Simulation summary

r2SCAN meta-GGA predicts that a neutral missing Ni atom (v_Ni) in rhombohedral Ba4NiO6 (space group R-3c) (44-atom cell) has a calculated widest band gap in the vicinity of the Fermi level of 1.243 eV and a calculated gap between the highest occupied and lowest unoccupied levels of 0.000 eV.
r2SCAN+rVV10 predicts that a Co atom occupying a Pd lattice site (Co_Pd) in orthorhombic PdAg5 (space group Cmmm) (1 in 6) (remark: doubtful) has a substitutional energy of 1.42 eV.